First-principles data

Formula & Case & Method & Remark & Result \\
\hline
reaction chd* → cyclo[CH2CHCHCHCHCH]* + H* on Ru(0001) precovered with 9.8 O per nm² & 1.02 nm² cell, chd: 1,3-cyclohexadiene & rev-vdW-DF2 & this method missed its lab check on clean surfaces' barriers; the layer rearranges into a higher form than its reference, and a lower one may exist & intrinsic activation energy of the surface step, from the adsorbed reactant 0.32 eV \\
surface reaction MoI2_ads → MoI_ads + I_ads on single-crystal Mo(110) & - & r²SCAN+rVV10//rev-vdW-DF2 & the same calculation in rev-vdW-DF2 missed its lab check; a bond is so stretched that an adsorbate may be little more than its pieces & intrinsic activation energy of the surface step, from the adsorbed reactant 0.41 eV \\
C–H bond cleavage in EtCpH* to give (EtCp)* and H* over Rh(111) & EtCpH: 1-ethylcyclopentadiene & RPBE//rev-vdW-DF2 & - & intrinsic activation energy of the surface step, from the adsorbed reactant 0.36 eV; transition-state energy referenced to the vapor-phase reactant -0.15 eV \\
the reaction NCCN* → CCN* + N* on Ir(111) & - & rev-vdW-DF2 & this method missed its lab check & intrinsic activation energy of the surface step, from the adsorbed reactant 0.85 eV \\